{"compound": "Cu_2/β-Si3N4(0001) (bare surface)", "system": "lowest-energy structure found, unreacted with the surface", "method": "r2SCAN+rVV10", "remark": "this method missed its lab check; the surface is metastable, as it has a lower form", "energy gain per atom on clustering of isolated adatoms (positive if clustering is favorable) [eV]": 0.04, "single-atom removal energy, referenced to an isolated adatom on the surface [eV]": 0.07, "excess energy per atom relative to the bulk metal [eV]": 0.42, "mean adsorption energy per atom relative to free atoms (positive = exothermic) [eV]": 3.71}